First-principles data

| formula | system | functional | remark | core-level Hf 4f7/2 binding-energy shift (relative to the substrate's own line) [eV] |
|---|---|---|---|---|
| F-terminated monoclinic HfO$_{2}$(001) (7.6 bridging F/nm²) | surface Hf atom (bonded to 4 O and 2 F, and to N of the adsorbate; 0.9 Å below the adsorbate-free surface's top heavy atom) beside intact adsorbed SiMe2(NMe2)2, coverage 0.95 × 10¹⁴ cm⁻² | PBEsol ΔSCF on r²SCAN+rVV10 geometries | its lab check passed, but had no case like this; one of several forms of this termination; the surface is metastable, as it has a lower form; less sure for a transition metal in a compound | 0.09 |